{"formula": "PdRhAl4", "sg": "P4/mmm, #123", "case": "m/n superlattice, m = 1, n = 1", "xc": "PBEsol", "energy of formation [eV/atom]": -0.6}
{"formula": "Sc4Te2SeS", "sg": "R3m, #160", "case": "m/n superlattice, m = 2, n = 2", "xc": "r2SCAN", "energy of formation [eV/atom]": -1.6}